Simulation summary

## Mg2Mn3Ni8Sn3 (Pm-3m)
r2SCAN meta-GGA results
net magnetic moment μ: 0.84 μB per atom

## BiB$_{3}$O$_{6}$ (C2)
r²SCAN+rVV10 results
net magnetic moment μ: 0.00 μB per atom

## CoNiCs$_{3}$O$_{5}$ (P2$_{1}$/m)
r2SCAN meta-GGA results
remark: the magnetic order is undecided
net magnetic moment μ: 0.10 μB per atom

## AgB$_{3}$O$_{5}$ (C2)
r²SCAN+rVV10 results
net magnetic moment μ: 0.00 μB per atom

## PI$_{3}$ (R3m)
HSE06+D3 results
net magnetic moment μ: 0.00 μB per atom

## ZnHfB$_{2}$O$_{6}$ (R-3)
DFT (PBE) results
net magnetic moment μ: 0.00 μB per atom

## Pb$_{2}$Au$_{3}$P$_{2}$ (R-3m)
r2SCAN meta-GGA results
net magnetic moment μ: 0.00 μB per atom

## Na$_{4}$Te$_{2}$CO$_{3}$ (P-6m2)
r2SCAN meta-GGA results
net magnetic moment μ: 0.00 μB per atom

## LaScF6 (Fm-3m)
r2SCAN meta-GGA results
net magnetic moment μ: 0.00 μB per atom

## Mo$_{2}$SnO$_{8}$ (P-3m1)
r²SCAN+rVV10 results
net magnetic moment μ: 0.00 μB per atom

## GaZn$_{2}$PN$_{4}$ (I-4)
r²SCANh results
net magnetic moment μ: 0.00 μB per atom

## Ti$_{2}$PTe$_{2}$ (R-3m)
r²SCAN+D4 results
net magnetic moment μ: 0.00 μB per atom